Within a learned potential, harmonic, on a structure that the potential relaxed and DFT didn't, Zr5AlSi2N (C2/c, #15) is found to have a frequency of the softest zone-centre optic mode with a machine-learning interatomic potential (negative when imaginary) of 58 cm⁻¹, an ω_max(Γ) (MLIP, no LO-TO splitting) of 582 cm⁻¹, a lowest vibrational wavenumber among modes that double the unit cell (machine-learned force field, negative when imaginary) of 56 cm⁻¹, a MLIP minimum phonon frequency ω_min (negative if imaginary, otherwise 0) of 0 cm⁻¹, a maximum phonon frequency (machine-learning potential) of 582 cm⁻¹ and a first moment of the normalised phonon DOS from a machine-learned potential of 242 cm⁻¹. TiSnF6 (P1, #1) was studied in a learned potential, harmonic, on a structure that the potential relaxed and DFT didn't, where its frequency of the softest zone-centre optic mode with a machine-learning interatomic potential (negative when imaginary) equals 29 cm⁻¹, its ω_max(Γ) (MLIP, no LO-TO splitting) equals 725 cm⁻¹, its lowest vibrational wavenumber among modes that double the unit cell (machine-learned force field, negative when imaginary) equals 30 cm⁻¹, its maximum phonon frequency (machine-learning potential) equals 747 cm⁻¹, its first moment of the normalised phonon DOS from a machine-learned potential equals 275 cm⁻¹ and its MLIP zero-point energy E_ZPE equals 51.1 meV/atom. CaSnF4 (P4/nmm, #129) was studied in a learned potential, harmonic, on a structure that the potential relaxed and DFT didn't, where its frequency of the softest zone-centre optic mode with a machine-learning interatomic potential (negative when imaginary) equals 81 cm⁻¹, its ω_max(Γ) (MLIP, no LO-TO splitting) equals 453 cm⁻¹, its lowest vibrational wavenumber among modes that double the unit cell (machine-learned force field, negative when imaginary) equals -28 cm⁻¹, its MLIP minimum phonon frequency ω_min (negative if imaginary, otherwise 0) equals -28 cm⁻¹ and its maximum phonon frequency (machine-learning potential) equals 500 cm⁻¹. Within a learned potential, harmonic, on a structure that the potential relaxed and DFT didn't, La3Ni2O7 (Cmcm) (element: O) is found to have a frequency of the softest zone-centre optic mode with a machine-learning interatomic potential (negative when imaginary) of -152 cm⁻¹, an ω_max(Γ) (MLIP, no LO-TO splitting) of 660 cm⁻¹, a lowest vibrational wavenumber among modes that double the unit cell (machine-learned force field, negative when imaginary) of -147 cm⁻¹, a MLIP minimum phonon frequency ω_min (negative if imaginary, otherwise 0) of -152 cm⁻¹ and a maximum phonon frequency (machine-learning potential) of 662 cm⁻¹. Ba4Pt3Ge20 (Pm-3n, #223) (element: Ba) was studied in a learned potential, harmonic, on a structure that the potential relaxed and DFT didn't, where its frequency of the softest zone-centre optic mode with a machine-learning interatomic potential (negative when imaginary) equals -17 cm⁻¹, its ω_max(Γ) (MLIP, no LO-TO splitting) equals 256 cm⁻¹, its lowest vibrational wavenumber among modes that double the unit cell (machine-learned force field, negative when imaginary) equals -9 cm⁻¹, its MLIP minimum phonon frequency ω_min (negative if imaginary, otherwise 0) equals -17 cm⁻¹ and its maximum phonon frequency (machine-learning potential) equals 257 cm⁻¹. Within a learned potential, harmonic, on a structure that the potential relaxed and DFT didn't, Na2MgMnF6 (Pna2_1, #33) is found to have a frequency of the softest zone-centre optic mode with a machine-learning interatomic potential (negative when imaginary) of 59 cm⁻¹, an ω_max(Γ) (MLIP, no LO-TO splitting) of 528 cm⁻¹, a lowest vibrational wavenumber among modes that double the unit cell (machine-learned force field, negative when imaginary) of 46 cm⁻¹, a MLIP minimum phonon frequency ω_min (negative if imaginary, otherwise 0) of 0 cm⁻¹, a maximum phonon frequency (machine-learning potential) of 548 cm⁻¹ and a first moment of the normalised phonon DOS from a machine-learned potential of 258 cm⁻¹. Within a learned potential, harmonic, on a structure that the potential relaxed and DFT didn't, RbBiO3 (Pm-3m, #221) is found to have a frequency of the softest zone-centre optic mode with a machine-learning interatomic potential (negative when imaginary) of 119 cm⁻¹, an ω_max(Γ) (MLIP, no LO-TO splitting) of 545 cm⁻¹, a lowest vibrational wavenumber among modes that double the unit cell (machine-learned force field, negative when imaginary) of 47 cm⁻¹, a MLIP minimum phonon frequency ω_min (negative if imaginary, otherwise 0) of 0 cm⁻¹, a maximum phonon frequency (machine-learning potential) of 686 cm⁻¹ and a first moment of the normalised phonon DOS from a machine-learned potential of 236 cm⁻¹. CuTa2O6 (P21/c) (element: Cu) was studied in a learned potential, harmonic, on a structure that the potential relaxed and DFT didn't, where its frequency of the softest zone-centre optic mode with a machine-learning interatomic potential (negative when imaginary) equals 43 cm⁻¹, its ω_max(Γ) (MLIP, no LO-TO splitting) equals 919 cm⁻¹, its lowest vibrational wavenumber among modes that double the unit cell (machine-learned force field, negative when imaginary) equals 38 cm⁻¹, its MLIP minimum phonon frequency ω_min (negative if imaginary, otherwise 0) equals 0 cm⁻¹, its maximum phonon frequency (machine-learning potential) equals 924 cm⁻¹ and its first moment of the normalised phonon DOS from a machine-learned potential equals 363 cm⁻¹.